First-principles data

With r²SCAN+rVV10, we obtain for the band of the symmetric C-H stretch of CH3 bonded to Si (3 modes per cell) at the reacting site before the step O-SiMe3* + Sn(NMe2)4 → O-Sn(NMe2)3* + SiMe3(NMe2) (earlier: SiMe3(NMe2) binds at O-H and loses NMe2 as HNMe2) on (101) surface of α-cristobalite SiO2 with 4.9 Q³ silanols/nm² (simulation cell of 1.6 nm²) (remark: such values missed their lab check in r2SCAN+rVV10) a mean harmonic wavenumber weighted by IR intensity of 3008 1/cm, a 0→1 transition wavenumber (Morse oscillator estimate) of 2882 1/cm and a harmonic vibrational frequency upon H-to-D isotopic substitution of 2162 1/cm.
Calculations on interstitial Mn in Mo3Si in Pm-3n with r2SCAN (remark: not checked against measurements) yield a solution energy of Mn relative to bulk Mn of 5.51 eV.
Calculations on the Sn–Fe complex (Sn_Ga–Fe_Ga) in α-GaN (total magnetic moment 5 μB for q = +1 and 4 μB for q = 0, metastable configuration at q = 0) with HISS (remark: such values missed their lab check) yield an Eem for electron capture at q = +1 (vertical, if radiative) of 1.17 eV, a vertical optical transition energy for electron ionization at q = 0 of 2.40 eV, a vertical emission energy for recombination of a valence band hole with the defect in charge state 0 of 1.66 eV and a vertical photoionisation energy for hole release from charge state +1 of 2.89 eV.
With r2SCAN, we obtain for an O atom (bonded to 1 In and 3 Zn at 1.98 to 2.14 Å) in amorphous indium gallium zinc oxide with an atomic ratio of In:Ga:Zn = 1:3:6 (quenched sample no. 5, free of defects) (remark: such values missed their lab check; a learned potential made the glass) a ¹⁷O NMR quadrupolar coupling parameter C_Q of -3.56 MHz and a quadrupolar asymmetry parameter ηQ of 0.40.